Computed values

1. NbWS4 (space group C2/m), sheet, 2 layers: r2SCAN+rVV10 cleavage energy 0.40 J m-2
2. Ag5O6I (space group R-3c): PBE+D4 (remark: doubtful: it includes the strain energy of another functional's geometry) ΔH_f -0.06 eV/atom
3. SiSe2 (space group I-42d), (110) surface, 8.5 Å film: DFT-PBE avg. NN distance r_NN 2.230 Å, film thickness t from the outermost nuclear positions 8.326 Å, shortest nearest-neighbor distance 2.094 Å
4. NiSi, (010) film, about 8 Å thick, with Co for the outermost Ni: DFT-PBEsol N(E) within ~0.2 eV of E_F 0.514 states/eV per atom, spin polarisation near the Fermi level -18.79 %, largest on-site spin moment 0.308 μ_B